DFT results

Crystal  Symmetry  Case  Theory  Result
monoclinic Tl₂CuMnCl₆ (thallium copper manganese chloride)  C2/m  120° spiral spin structure  r²SCAN  density of states within about 0.4 eV of the Fermi energy 0.181 states/eV per atom; maximum local spin moment 4.119 Bohr magnetons
monoclinic Au-Zn-Mg compound Au₈Zn₂Mg  C2/m  -  LDA  density of states within about 0.4 eV of the Fermi energy 0.250 states/eV per atom